* Si(100)-(2×1), with one Cl on each dimer atom, etch step (*Si)2(*SiCl)GeCl + HCl(g) → (*Si)2GeCl2 + *SiHCl (HCl breaking the Ge-Si dimer bond; Ge in place of the reacting Si atom), 1.18 nm² cell: ωB97M-V//r2SCAN+rVV10 (remark: not checked against measurements) pre-reaction adsorption energy, negative for a bound state -0.17 eV, product energy with respect to the separated reactants 0.22 eV
* Si(001)-(2×1):H surface, apart from the reacting sites, reaction SiH3Cl(g) → SiH2Cl* + H* (dissociative adsorption) at the two atoms of one dimer (bare Ge and bare Ge), 2.36 nm² simulation cell: RPBE//r2SCAN+rVV10 (remark: not checked against measurements) adsorption energy prior to reaction, negative for binding 0.06 eV, E$_{rxn}$ (product vs. separated reactants) -1.09 eV